Simulation summary

| Crystal | Symmetry | Method | Result |
|---|---|---|---|
| YNi<sub>3</sub>AlB | P6/mmm | DFT (r2SCAN) | imaginary part of the dielectric constant due to interband transitions at 0.5 eV 39; imaginary part of the dielectric constant due to interband transitions at 0.75 eV 25; imaginary part of the dielectric constant due to interband transitions at 1 eV 29; imaginary part of the dielectric constant due to interband transitions at 1.25 eV 18; imaginary part of the dielectric constant due to interband transitions at 1.5 eV 18; imaginary part of the dielectric constant due to interband transitions at 2 eV 13 |
| CaLa<sub>2</sub>Ni<sub>9</sub> | R3m | DFT (r2SCAN) | net spin moment 0.15 Bohr magnetons per atom |
| PdSn3 | Cmce | DFT (r2SCAN) | lightness in the CIE L*a*b* color space 87; CIE 1976 a* coordinate -1; b* coordinate in CIELAB colour space 0.00; CIELAB chroma C* 1 |
| C<sub>3</sub>H<sub>15</sub>Cl<sub>3</sub>MnNO<sub>3</sub>P | P2<sub>1</sub> | r2SCAN+rVV10 shifted to the HSE06 gap | index of refraction along b at a wavelength of 589 nm 1.64; principal refractive index at 589 nm (axis inclined 18° to c) 1.64; principal refractive index at 589 nm (27° from a) 1.65 |
| PtAu14Sn | Amm2 | DFT (r2SCAN) | average Pt Bader charge -0.29 e; average Au Bader charge -0.05 e; average Sn Bader charge 0.96 e |
| SmBi<sub>2</sub>O<sub>4</sub>I | P4/mmm | DFT (r2SCAN) | B<sub>0</sub> 71 GPa |
| AgPt2S3 | P-3m1 | hybrid DFT (HSE06) | computed energy gap 0.94 eV |
| Rb<sub>3</sub>U<sub>2</sub>PuS<sub>6</sub> | C2/m | r2SCAN+rVV10 | plasma energy 0.51 eV; r.m.s. Fermi speed 1.23 ×10⁵ m/s; resistivity–mean free path product (ρλ) 265 ×10⁻¹⁶ Ω m²; ħω_p,min 0.15 eV; Drude plasma energy (maximum over directions) 0.76 eV; ρ<sub>0λ</sub> along the best axis 127 ×10⁻¹⁶ Ω m² |